- tetragonal Sr₂MgWO₆ [I4/m], neutral Mg vacancy, 40-atom simulation cell: r2SCAN total spin magnetic moment of the cell 2 μ_B, largest atomic spin magnetic moment 0.182 μ_B
- trigonal ordered MoS₁.₅Se₀.₅ [P3m1], neutral S antisite on the Mo site (next to 6 S), 24-atom simulation cell: PBE+D3(BJ) (remark: doubtful: the moment doesn't fit the electron count, so bands are partly filled on this k-mesh) total spin magnetic moment of the cell 0.796 μ_B, largest atomic spin magnetic moment 0.133 μ_B
- trigonal ordered W₀.₅Mo₀.₅SSe [P3m1], S-site Cl (next to 3 Mo), biaxial ε∥ = -1.5% on (0001), doping level 1/8: optB88-vdW (remark: doubtful) total spin magnetic moment of the cell 0.070 μ_B, largest atomic spin magnetic moment 0.021 μ_B
- Al4P3As [Amm2], neutral P vacancy (site 1 of 2), 32-atom cell: HSE06 (remark: doubtful) total spin magnetic moment of the cell 0.000 μ_B, largest atomic spin magnetic moment 0.000 μ_B
- NaYS2 [R-3m], neutral Y vacancy, 28-atom cell: PBEsol (remark: doubtful: the moment doesn't fit the electron count, so bands are partly filled on this k-mesh) total spin magnetic moment of the cell 2.567 μ_B, largest atomic spin magnetic moment 0.202 μ_B
- SiGe [Cm], neutral Si vacancy (next to 2 Ge and 2 Si), 36-atom cell: r2SCAN (remark: doubtful) total spin magnetic moment of the cell 0.250 μ_B, largest atomic spin magnetic moment 0.054 μ_B
- GaAl6Sb7 [I-4m2], neutral Al interstitial, 28-atom cell: PBE0 (remark: doubtful) total spin magnetic moment of the cell 0.000 μ_B, largest atomic spin magnetic moment 0.000 μ_B
- defect chalcopyrite ZnGa2S4 [I-4], N substituting for S, 1 in 20: PBEsol total spin magnetic moment of the cell 1 μ_B, largest atomic spin magnetic moment 0.486 μ_B
- orthorhombic CdS [Imm2], Cd-site Mn, biaxial ε∥ = -1% on (110), doping level 1/16: PBEsol total spin magnetic moment of the cell 5 μ_B, largest atomic spin magnetic moment 4.071 μ_B
- trigonal ordered W₀.₅Mo₀.₅S₀.₅Se₁.₅ [P3m1], neutral W vacancy, -2% biaxial strain in the (0001) plane, 24-atom supercell: PBEsol (remark: doubtful: the moment doesn't fit the electron count, so bands are partly filled on this k-mesh) total spin magnetic moment of the cell 1.143 μ_B, largest atomic spin magnetic moment 0.213 μ_B
- trigonal ordered MoS₀.₅Se₀.₇₅Te₀.₇₅ [P3m1], neutral S vacancy (site 2 of 2), 36-atom simulation cell: HSE06 (remark: doubtful) total spin magnetic moment of the cell 0.222 μ_B, largest atomic spin magnetic moment 0.056 μ_B
- orthorhombic tridymite (SiO2) [C2221], Al substituting for Si, 1 in 12: r2SCAN total spin magnetic moment of the cell 1 μ_B, largest atomic spin magnetic moment 0.143 μ_B
- pucherite (BiVO₄), neutral O vacancy (2-fold site), 48-atom simulation cell: r2SCAN total spin magnetic moment of the cell 2 μ_B, largest atomic spin magnetic moment 0.711 μ_B
- trigonal ordered MoS₀.₂₅Se₁.₇₅ [P3m1], neutral Mo vacancy (site 4 of 4), 36-atom simulation cell: PBE+D3(BJ) (remark: doubtful: the moment doesn't fit the electron count, so bands are partly filled on this k-mesh) total spin magnetic moment of the cell 0.750 μ_B, largest atomic spin magnetic moment 0.122 μ_B
- PbSb₂Te₄, Pb-site Al in a sheet, 1 out of 4: MS2 (remark: doubtful: the moment doesn't fit the electron count, so bands are partly filled on this k-mesh) total spin magnetic moment of the cell 0.802 μ_B, largest atomic spin magnetic moment 0.094 μ_B
- zinc-blende GaN [F4̄3m], N-site Sn, 1 out of 27: LDA (remark: doubtful) total spin magnetic moment of the cell 0.333 μ_B, largest atomic spin magnetic moment 0.099 μ_B
- orthorhombic Al₈As₇Bi [Pmm2], neutral Al antisite on the As site (site 3 of 5), 32-atom simulation cell: PBEsol (remark: doubtful: the moment doesn't fit the electron count, so bands are partly filled on this k-mesh) total spin magnetic moment of the cell 0.661 μ_B, largest atomic spin magnetic moment 0.056 μ_B
- Zn6S5Se [Cm], Sb substituting for S (site 1 of 5), 1 in 10: PBE (remark: doubtful: the moment doesn't fit the electron count, so bands are partly filled on this k-mesh) total spin magnetic moment of the cell 0.556 μ_B, largest atomic spin magnetic moment 0.101 μ_B
- GeSc₂Te₄, Ge-site In in a sheet, 1 out of 4: LDA (remark: doubtful) total spin magnetic moment of the cell 0.000 μ_B, largest atomic spin magnetic moment 0.000 μ_B
- monoclinic ordered Hf₀.₂₅Ti₀.₇₅O₂ [P2], O-site F (site 3 of 4), x_F = 12.5%: PBEsol total spin magnetic moment of the cell 1 μ_B, largest atomic spin magnetic moment 0.313 μ_B
- monoclinic Ge₂Si₇C₃ [Cm], neutral Si vacancy (site 7 of 7), 36-atom simulation cell: PBE (remark: doubtful) total spin magnetic moment of the cell 0.456 μ_B, largest atomic spin magnetic moment 0.083 μ_B
- β-Si₃N₄, N-site C (site 1 of 2), 1 out of 16: revTPSS total spin magnetic moment of the cell 1 μ_B, largest atomic spin magnetic moment 0.358 μ_B
- hexagonal InGa₂N₃ [P6₃mc], In-site Pb, 1 out of 6: PBEsol (remark: doubtful) total spin magnetic moment of the cell 0.125 μ_B, largest atomic spin magnetic moment 0.031 μ_B
- cubic SrTiO₃, Sr-site La, x_La = 14.3%: PBEsol (remark: doubtful) total spin magnetic moment of the cell 0.157 μ_B, largest atomic spin magnetic moment 0.021 μ_B
- LaYAl2O6 [R32], Zr substituting for Y, 1 in 4: PBE total spin magnetic moment of the cell 0.999 μ_B, largest atomic spin magnetic moment 0.632 μ_B
- rhombohedral MnHfO₃ [R3c], neutral Cu interstitial, 40-atom simulation cell: LDA total spin magnetic moment of the cell 1 μ_B, largest atomic spin magnetic moment 3.717 μ_B
- rutile MgF2 [P42/mnm], neutral H interstitial, 24-atom cell: PBE+D3(BJ) total spin magnetic moment of the cell 1 μ_B, largest atomic spin magnetic moment 0.579 μ_B
- zinc-blende GeC, C-site P, x_P = 25%: rSCAN (remark: doubtful) total spin magnetic moment of the cell 0.453 μ_B, largest atomic spin magnetic moment 0.027 μ_B
- Sc2Ge2Te5 [P-3m1], I substituting for Te (next to 3 Sc), 1 in 20: r2SCAN (remark: doubtful) total spin magnetic moment of the cell 0.026 μ_B, largest atomic spin magnetic moment 0.002 μ_B
- WS₂, W-site vanadium in a sheet, 1 out of 12: LDA (remark: doubtful) total spin magnetic moment of the cell 0.039 μ_B, largest atomic spin magnetic moment 0.008 μ_B
- tetragonal ordered KTa₀.₅Nb₀.₅O₃ [P4/mmm], neutral K vacancy, 30-atom simulation cell: PBE (remark: doubtful) total spin magnetic moment of the cell 0.931 μ_B
- In4GaP5 [Cm], neutral P vacancy (site 1 of 5), 30-atom cell: LDA (remark: doubtful) total spin magnetic moment of the cell 0.008 μ_B, largest atomic spin magnetic moment 0.002 μ_B